Computed values

Q: What does harmonic transition-state theory on rev-vdW-DF2 give for the reaction CCHCHO* → CCHCO* + H* on Ru(0001) (remark: this method missed its lab check on barriers)?
A: The log10 k_f(200 °C) in s⁻¹ is 10.5, the log10 k_f(300 °C) in s⁻¹ is 10.9, the log10 k_f(400 °C) in s⁻¹ is 11.2 and the log10(k_rev/s⁻¹) at 300 °C, per site at unit coverages is 8.3.